Calculated properties

Crystal & Symmetry & Case & Functional & Density of states within about 0.2 eV of the Fermi level [states/eV per atom] \\
\hline
CGeSi$_{6}$ & Pm, monoclinic & (001) biaxial strain, ε$_{∥}$ = -4.5%, ε$_{⊥}$ = 0 & revPBE & 0.152 \\